Compound & Space group & Case & Theory & Remark & Result \\
\hline
ordered HgS0.6Se0.4 & R3m, #160 & (0001)-plane biaxial strain: +2%, cell clamped out of plane & PW91 & - & energy relative to the unstrained cell 8.117 meV/atom; mean in-plane stress, positive in tension 2.177 GPa \\
Mn3Co6Ga2Ge (manganese cobalt gallium germanide) & P-3m1, #164 & uniaxial strain ∥ [11-20]: -3% & MACE-MPA-0 (machine-learned potential) & - & energy relative to the unstrained cell 7.592 meV/atom; uniaxial stress, positive in tension -6.480 GPa \\
intermetallic NiAuSn8 & C222, #21 & uniaxial strain ∥ [010]: -1.5% & GGA-PBEsol & doubtful & energy relative to the unstrained cell 1.580 meV/atom \\
tetragonal AgGaS2 & - & +2% (001) biaxial strain & PET-OMAD-S (machine-learned potential) & - & energy relative to the unstrained cell 3.191 meV/atom; mean in-plane stress, positive in tension 1.087 GPa \\